First-principles data

formula & symmetry & system & functional & remark & result & experiment \\
\hline
CdGeBi2 & P-4m2 & - & LAK & doubtful & Fermi velocity averaged over the Fermi surface 6.549 10⁵ m/s & - \\
Cs2MnFeF8 & P21/c & - & PBE+U & - & largest local magnetic moment (spin contribution) 4.410 Bohr magnetons & - \\
GeSi5C6 & P3m1 & +1.5% axial strain in the [11-20] direction & LDA & - & hole conductivity effective mass (directional harmonic mean) 0.595 m_e; E_strain 3.274 meV per atom; uniaxial stress (tension positive) 6.642 GPa & - \\
strontium nickel tungstate (Sr2NiWO6) & P4/mcc & - & PBEsol & not the ground state; doubtful: the average over energy may be far from the value at the Fermi level itself, and can even change the other way & N(E) within ~0.4 eV of EF 0.273 states/eV per atom & - \\
cubic cesium lead fluoride & - & (001) plane strained biaxially by -1.5% & PBE+D3(BJ) & - & calculated Eg 2.61 eV & - \\
Sc2O2Se & I4/mmm & - & MACE-MPA-0 (machine-learned potential) & - & bulk elastic modulus 85 GPa & - \\
Mn3GaP & Pm-3m & - & PBE & not the ground state & min. optical phonon freq. at Γ (imag. as negative) -114.5 cm-1 & - \\
Ga5BAs6 & P3m1 & - & PBEsol & - & volume 21.5 Å^3/atom & - \\
MgBi2TiO6 & R-3 & - & revPBE & without LO-TO splitting & ω_max(Γ) 649 cm-1 & - \\
aluminum antimonide (AlSb) & - & (001) plane strained biaxially by +0.8% & PBE0@PBE & - & calculated minimum direct energy gap 2.751 eV & unstrained AlSb (zincblende, F-43m): smallest direct gap = 2.3 eV (0 K, at zone centre) \\
orthorhombic platinum silicide & - & - & r²SCAN & - & N(E) within ~0.2 eV of EF 0.210 states/eV per atom & - \\
Sn2Ge3Se3Te2 & R3m & +2.4% uniaxial strain along [010] & PBE & - & volume 27.9 Å^3/atom & - \\
cubic PbZrO3 & Pm-3m & - & PET-OMat-S (machine-learned potential) & - & Hill-averaged shear modulus GH 77.78 GPa; VRH-averaged elastic modulus E 199.9 GPa; c11 292.9 GPa; c12 86.41 GPa; c44 64.27 GPa & C11 = 180.3 GPa (cubic perovskite, single crystal, paraelectric phase, softened close to the antiferroelectric transition temperature, Brillouin light scattering), C44 = 71.3 GPa (cubic perovskite, single crystal, paraelectric phase, about 151 K above the antiferroelectric transition, Brillouin light scattering) \\
chalcopyrite copper gallium telluride & - & fixed CuAlTe2 cell & HSEsol & - & calculated Eg 1.28 eV & unstrained CuGaTe2 (chalcopyrite, I-42d): band gap = 1.23 eV \\
ScBi2AlO6 & R3 & - & PBE & - & ΔEf -2.18 eV atom⁻¹ & - \\
Li16Nb2N8O & R-3 & +1.6% biaxial strain in the (0001) plane, other dimensions held & AM05 & - & calculated Eg 3.37 eV & - \\
In3Ga2AlN6 & P3m1 & +1% axial strain in the [0001] direction & PBEsol & - & a-axis length 3.326 Å; lattice constant c 16.68 Å; density 6.182 g/cc; mean nearest-neighbor separation 2.010 Å; minimum distance from N to its nearest neighbors 1.891 Å; largest N–ligand distance in the first coordination shell 2.180 Å & - \\
ScGaAl2O6 & Pm & - & RPBE & - & electron effective mass m* 0.42 m_e & - \\
D03 Cu3Al & Fm-3m & - & PBE+SOC & - & calculated Eg 0.00 eV & - \\
LiAlGe & F-43m & - & LDA & - & min. optical phonon freq. at Γ (imag. as negative) 299.2 cm-1 & - \\
CaFe4P2 & P42/mnm & - & PBE & - & volume 12.7 Å^3/atom & - \\
sodium chloride (NaCl) & - & fixed NaBr cell & HSE06@PBE & - & calculated Eg 5.68 eV & unstrained NaCl (NaCl type, Fm-3m): band gap = 8.5 eV \\
sodium disulfide (NaS) & P63/mmc & - & PBE & - & ΔEf -0.23 eV atom⁻¹ & NaS (P-62m): formation enthalpy = -48.1 kcal/mol, or -1.04 eV/atom (298 K) \\
Ag2Ga2SeS3 & Cm & P1 ordering, 67% unlike pairs & LAK & - & calculated Eg 1.25 eV & - \\
ScGaAl2N4 & P3m1 & - & r²SCAN & - & hole conductivity effective mass (directional harmonic mean) 0.693 m_e & - \\
scandium chloride (ScCl3) & R-3 & (0001) plane strained biaxially by +3% & HSE06+D3(BJ) & - & calculated Eg 5.17 eV & - \\
PbCdSSe & R3m & - & PBEsol & - & electron effective mass m* 0.21 m_e & - \\
WMo3S6Se2 & Pm & uniaxially strained by +1% along [010], zero transverse strain & PBE+D3(BJ) & - & calculated minimum direct energy gap 1.337 eV & - \\
Sc5AlN6 & R3 & - & PBE & - & density 3.579 g/cc; mean nearest-neighbor separation 2.058 Å; a-axis length 6.313 Å; lattice constant c 13.54 Å; mean Sc-site bond distance (CN = 4) 2.155 Å & - \\
Sc2AlP3 & P-6m2 & 5 GPa & LDA (VWN) & - & N(E) within ~0.2 eV of EF 0.197 states/eV per atom & - \\
SnHgTiTe4 & R3m & - & rVV10 & - & net magnetization 0.06 μ_B/atom & - \\
antifluorite dimagnesium carbide & - & -1.2% axial strain in the [001] direction & GW (G0W0 from PBE) & - & calculated Eg 1.18 eV & - \\